Simulation summary

PET-OMat-S (machine-learned potential) gives In2B4PSb5 (Cm) a bulk modulus of 67 GPa.
MEAM (force field) gives Pt2Al (No. 51) a volume of 14.4 Å³/atom.
MACE-MPA-0 (machine-learned potential) predicts that HgCd3STe3 (No. 160) has a formation energy of -0.42 eV/atom.
MACE-MPA-0 (machine-learned potential) gives Zr3Ir2PdZnIn2 (No. 38) a formation energy of -0.66 eV/atom.
DFT (r2SCAN) gives Ba4Au2BiP (No. 47) (remark: doubtful) a hole mass (harmonic mean over directions) of 0.174 m_e.
DFT-PBEsol predicts that La2Pd2Cd (P4/mbm) has a volume of 23.7 Å³/atom.
hybrid DFT (HSE06) gives NiTa2Se6 (No. 12) (at 2 GPa) a density of states within about 0.2 eV of the Fermi level of 0.137 states/eV per atom.
rev-vdW-DF2 gives Ba2CdS3 (Pnma) (+3.6% shear strain between [100] and [001]) an energy relative to the unstrained cell of 2.916 meV/atom and a shear stress of 0.899 GPa.